Computed values

Within rev-vdW-DF2, the reaction Ru(CH3C(CH)CHC(CH2)CH3)(dmpd)* → Ru(dmpd)* + CH3C(CH)CHC(CH2)CH3* on Ru(0001) (dmpd: 2,4-dimethylpentadienyl) is found to have a Ru-C distance in the transition state (breaking bond) of 2.62 Å, a magnitude of the transition state's imaginary frequency (rigid slab) of 84 cm-1, a net Bader charge on the adsorbate in the transition state of -0.87 e and a zero-point correction to the forward barrier of 0.02 eV. the surface reaction Ru(C<sub>2</sub>H<sub>5</sub>)Cl(CO)<sub>3</sub>_ads → RuCl(CO)<sub>3</sub>_ads + C<sub>2</sub>H<sub>5</sub>_ads on RuAl(100), Al termination was studied in rev-vdW-DF2, where its Ru-C distance in the transition state (breaking bond) equals 2.48 Å, its magnitude of the transition state's imaginary frequency (rigid slab) equals 284 cm-1, its net Bader charge on the adsorbate in the transition state equals -1.87 e and its zero-point correction to the forward barrier equals -0.09 eV.